Compound  Space group  Case  Theory  Remark  Result
breakdown of Al(CH3)F already adsorbed on platinum (111) into AlF* and CH3*  -  -  r2SCAN+rVV10//rev-vdW-DF2  this method puts whole depositions too far uphill; a bond is so stretched that an adsorbate may be little more than its pieces  reaction energy (each species adsorbed separately) -0.36 eV
gas-phase silylation Mo(CH2CHCH2)Cp(CO)2 + SiHCl3 → Mo(SiCl3)Cp(CO)2 + CH3CHCH2  -  -  PW6B95-D3(BJ)//ωB97X-D3(BJ)  not checked against measurements; DFT didn't confirm the whole path; part of the path wasn't followed, so the barrier may be higher  transition-state enthalpy at 298 K (relative to the separated reactants, singlet path) 77.0 kJ/mol
amorphous In-Ga-Zn oxide (In:Ga:Zn = 2:3:1)  -  In atom (bonded to 5 O; 3.77 Å from the defect) (the lower in coupling of 2 such) at interstitial H (charge -1; as H on metal; nearest metals Ga at 1.6 Å, In at 2.0 Å, Zn at 3.0 Å, Ga at 3.1 Å and In at 3.5 Å)  DFT (r2SCAN)  such values missed their lab check, which had only other elements; a learned potential made the glass; usually not the lowest form at this charge; includes a lasting rearrangement of the glass  quadrupole coupling C_Q of ¹¹⁵In -160 MHz; field-gradient asymmetry η 0.82
(001)-oriented polar orthorhombic HfO2 (space group Pca2_1) between short-circuited titanium-terminated TiN(111) electrodes  -  8 cation planes thick, rock-salt TiN strained to fit the film, abrupt single-domain model, polarization counted from cubic fluorite, with 1/2 O removed and 1/2 F added for each outermost cation at its top interface, polarized away from the top interface  HSE06 band edges on the r2SCAN+rVV10 line-up  this method missed its lab check  electron barrier (interface that the polarization points away from) 1.76 eV; electron barrier (interface that the polarization points toward) 1.71 eV; hole barrier (interface that the polarization points away from) 4.38 eV; hole barrier (interface that the polarization points toward) 4.43 eV
splitting of surface-bound SiH3N(CH3)2 into surface-bound SiH2N(CH3)2 and one hydrogen adatom on the nickel/silicon-terminated (010) face of NiSi (b the shortest axis, c the longest)  -  -  optB88-vdW//rev-vdW-DF2  the same calculation in rev-vdW-DF2 missed its lab check  activation barrier from the adsorbed reactant 0.04 eV; energy of the transition state relative to the gas-phase reactant -1.51 eV
amorphous indium-gallium oxide (1:5 In:Ga)  -  O atom (bonded to 3 Ga at 1.87 to 1.98 Å), defect-free, melt-quenched sample 5  r2SCAN with semicore states  such values missed their lab check; a learned potential made the glass  quadrupole coupling C_Q of ¹⁷O 6.66 MHz
C2H2 on the fully Si–H terminated Si(111) surface  -  molecular adsorbate, areal density 0.87 nm⁻²  ωB97M-V//r2SCAN+rVV10  not checked against measurements  adsorption energy (negative if bound) -0.13 eV
polar orthorhombic (Pca21) ZrO2 with Ge on 6.25% of the cation sites and Ti on 6.25% of the cation sites  -  no applied stress, random alloy modelled by one Zr28Ge2Ti2O64 SQS, single-domain, axis convention: 1 the longest axis, 3 parallel to P on the fluorite-referenced branch  r2SCAN+rVV10  not checked against measurements; the polar phase is strongly distorted; uncertain, as one strain is very soft  piezoelectric constant d33 -4.9 pm/V; piezoelectric constant d31 -5.1 pm/V; piezoelectric constant d32 -2.1 pm/V; piezoelectric constant d15 -8.5 pm/V; piezoelectric constant d24 18.9 pm/V
wurtzite gallium nitride  No. 186  complex of Fe replacing Ga and a native N interstitial, charge -1, spin 3/2, about Cs symmetry, nucleus: Ga with 5 N at 1.92 to 2.03 Å, 3.17 Å from the atom with the most spin  hybrid DFT (HSE06)  the isotropic part lacks core polarization  principal ⁶⁹Ga hyperfine value (smallest in size) 12.7 MHz; principal ⁶⁹Ga hyperfine value (middle in size) 14.5 MHz; principal ⁶⁹Ga hyperfine value (largest in size) 16.5 MHz
polar orthorhombic hafnium oxide  No. 29  complex of Mg replacing Hf and Sc replacing Hf, lowest-energy configuration for each charge state  hybrid DFT (HSE06)  not checked against measurements  relaxation volume (charge -1, Fermi level at the valence band top) 2.3 Å³; relaxation volume (charge -1, Fermi level at the conduction band bottom) 0.9 Å³; slope of the formation energy with tensile biaxial strain in the (001) plane (charge -1, Fermi level at the valence band top) 43 meV/%; slope of the formation energy with tensile strain under uniaxial stress along [100] (charge -1, Fermi level at the valence band top) 84 meV/%
Cu-on-Ru substitutional defect at a CsCl-type RuAl Σ5 (210)[001] symmetric tilt CSL boundary  -  0.84 solute atoms/nm²  DFT (r2SCAN)  the solute's site lies off the boundary plane  shortest Cu-Al distance 2.34 Å; shortest Cu-Ru distance 2.55 Å; expansion normal to the boundary, relative to the clean one -0.03 Å
amorphous phase of In-Ga-Zn-O with 1:4:1 cation stoichiometry  -  O atom (bonded to 2 In and 1 Ga at 1.87 to 2.15 Å), defect-free, melt-quenched sample 5  r2SCAN with semicore states  such values missed their lab check; a learned potential made the glass  quadrupole coupling C_Q of ¹⁷O 6.93 MHz